{"formula": "m-HfO2", "case": "C replacing O, on the O site with 4 Hf neighbours at a mean 2.20 Å, net spin 1 μB at charge -1 and 0 μB at charge -2", "xc": "r2SCAN", "remark": "one charge is never the lowest (negative U); such energies were too low in their lab check", "photon energy of vertical emission on electron capture at charge -1, if radiative [eV]": 1.39, "E_abs for electron photoemission to the conduction band from q = -2 (vertical) [eV]": 3.21}
{"formula": "4H-SiC", "case": "interstitial Ir atom, net spin 1 μB at charge +2 and 0 μB at charge +1, in a metastable form at charge +2", "xc": "r2SCAN", "remark": "one charge is never the lowest (negative U); such energies were too low in their lab check", "photon energy of vertical emission on electron capture at charge +2, if radiative [eV]": 2.20, "vertical optical transition energy for hole ionization at q = +2 [eV]": 0.41}
{"formula": "wurtzite ZnO", "case": "Mn replacing Zn, net spin 4 μB at charge +1 and 5 μB at charge 0", "xc": "HISS", "remark": "such values missed their lab check", "photon energy of vertical emission on electron capture at charge +1, if radiative [eV]": 0.76, "E_abs for electron photoemission to the conduction band from q = 0 (vertical) [eV]": 3.40, "vertical emission energy for radiative capture of a hole by the defect in charge state 0 [eV]": 0.06, "vertical optical transition energy for hole ionization at q = +1 [eV]": 2.70}
{"formula": "diamond cubic Si", "sg": "Fd-3m, cubic", "case": "substitutional N dopant, net spin 0 μB at charge +1 and 1 μB at charge 0", "xc": "HISS", "remark": "such values missed their lab check", "photon energy of vertical emission on electron capture at charge +1, if radiative [eV]": 0.36, "E_abs for electron photoemission to the conduction band from q = 0 (vertical) [eV]": 1.34, "vertical emission energy for radiative capture of a hole by the defect in charge state 0 [eV]": 0.08, "vertical optical transition energy for hole ionization at q = +1 [eV]": 1.06}
{"formula": "monoclinic Ga2O3", "case": "Pt replacing Ga, on the Ga site with 6 O neighbours at a mean 2.00 Å, net spin 0 μB at charge +1 and 1 μB at charge 0", "xc": "HISS", "remark": "the host also self-traps holes; such values missed their lab check", "vertical emission energy for radiative capture of a hole by the defect in charge state 0 [eV]": 2.33}
{"formula": "low quartz (SiO2)", "case": "Ir replacing Si, net spin 3 μB at charge 0 and 2 μB at charge -1, in a metastable form at charge -1", "xc": "HSE06", "remark": "such energies were too low in their lab check", "photon energy of vertical emission on electron capture at charge 0, if radiative [eV]": 2.43, "E_abs for electron photoemission to the conduction band from q = -1 (vertical) [eV]": 4.50, "vertical emission energy for radiative capture of a hole by the defect in charge state -1 [eV]": 3.32, "vertical optical transition energy for hole ionization at q = 0 [eV]": 5.39}
{"formula": "β-Si3N4", "sg": "P63/m", "case": "interstitial Si, net spin 1 μB at charge -1 and 0 μB at charge -2", "xc": "r2SCAN", "remark": "such energies were too low in their lab check", "photon energy of vertical emission on electron capture at charge -1, if radiative [eV]": 0.10, "E_abs for electron photoemission to the conduction band from q = -2 (vertical) [eV]": 2.57, "vertical emission energy for radiative capture of a hole by the defect in charge state -2 [eV]": 2.42, "vertical optical transition energy for hole ionization at q = -1 [eV]": 4.89}
{"formula": "cubic In2O3", "case": "Li replacing In, on the In site with 6 O neighbours at a mean 2.19 Å, net spin 1 μB at charge +1 and 0 μB at charge 0", "xc": "HISS", "remark": "the same atoms are lower as another defect; the host also self-traps holes; such values missed their lab check", "vertical emission energy for radiative capture of a hole by the defect in charge state 0 [eV]": 0.22, "vertical optical transition energy for hole ionization at q = +1 [eV]": 2.45}
{"formula": "InGaZnO4 (indium gallium zinc oxide)", "sg": "P2/m, monoclinic", "case": "H–O complex (H(i)–O(i)), with its cations ordered, net spin 1 μB at charge +2 and 0 μB at charge +1, in a metastable form at charge +1", "xc": "DD-r2SCAN", "remark": "the pair isn't bound at some charges; such values missed their lab check", "photon energy of vertical emission on electron capture at charge +2, if radiative [eV]": 1.39, "vertical optical transition energy for hole ionization at q = +2 [eV]": 2.70}
{"formula": "wurtzite GaN", "sg": "P63mc, hexagonal", "case": "Si–vacancy complex (Si(Ga)–V(N)), net spin 0 μB at charge +2 and 1 μB at charge +1", "xc": "DD-r2SCAN", "remark": "the pair isn't bound at some charges; such values missed their lab check", "photon energy of vertical emission on electron capture at charge +2, if radiative [eV]": 0.54, "E_abs for electron photoemission to the conduction band from q = +1 (vertical) [eV]": 1.89, "vertical emission energy for radiative capture of a hole by the defect in charge state +1 [eV]": 1.80, "vertical optical transition energy for hole ionization at q = +2 [eV]": 3.15}
{"formula": "diamond-cubic Ge", "sg": "Fd-3m, cubic", "case": "interstitial C atom, net spin 1 μB at charge +1 and 0 μB at charge 0", "xc": "HSE06", "remark": "the spin is unsure; such energies were too low in their lab check", "photon energy of vertical emission on electron capture at charge +1, if radiative [eV]": 0.36, "E_abs for electron photoemission to the conduction band from q = 0 (vertical) [eV]": 0.75, "vertical optical transition energy for hole ionization at q = +1 [eV]": 0.43}
{"formula": "hexagonal La2O3", "case": "O vacancy, on the O site with 6 La neighbours at a mean 2.73 Å, net spin 1 μB at charge +1 and 0 μB at charge 0", "xc": "r2SCAN", "remark": "the host also self-traps holes; such energies were too low in their lab check", "vertical emission energy for radiative capture of a hole by the defect in charge state 0 [eV]": 2.90, "vertical optical transition energy for hole ionization at q = +1 [eV]": 4.07}